Simulation summary

Within harmonic transition-state theory on r2SCAN+rVV10//rev-vdW-DF2, the reaction Co(iPr-amd)2* + O* → Co(CH3CH(CH2)NC(CH3)NCH(CH3)CH3)(iPr-amd)* + OH* on Co(0001) (iPr-amd: N,N'-diisopropylacetamidinate) (remark: the same calculation in rev-vdW-DF2 missed its lab check on barriers; its magnetic state may differ from rev-vdW-DF2's) is found to have a log10 k_fwd (s⁻¹ per site, unit coverages) at 200 °C of 4.4, a log10 k_fwd (s⁻¹ per site, unit coverages) at 300 °C of 5.9, a log10 k_fwd (s⁻¹ per site, unit coverages) at 400 °C of 6.9 and a log₁₀(k_−1/s⁻¹), reverse step, per site with θ = 1 for each reacting adsorbate, T = 300 °C of 2.7.
CCHC* → CHC* + C* on N/Rh(111) (N precoverage = 6.0 nm⁻²) (1.01 nm² surface supercell) was studied in harmonic transition-state theory on RPBE//rev-vdW-DF2 (remark: the layer has a lower arrangement that the search missed), where its log10 kf(200 °C) in s⁻¹ equals -2.5, its log10 kf(300 °C) in s⁻¹ equals 0.4, its log10 kf(400 °C) in s⁻¹ equals 2.4 and its log₁₀(k_−1/s⁻¹), reverse step, per site with θ = 1 for each reacting adsorbate, T = 300 °C equals 5.9.